Simulation summary

When the (0 1 0) surface of ZrPdAl2 (No. 63) is calculated with RPBE, the CO adsorption energy using the revised PBE functional of Hammer, Hansen and Nørskov is -1.23 eV.
When Hf2AlSi (No. 38) is calculated with RPBE (remark: −1.35 eV on another face), the CO adsorption energy using the revised PBE functional of Hammer, Hansen and Nørskov is -1.611 eV.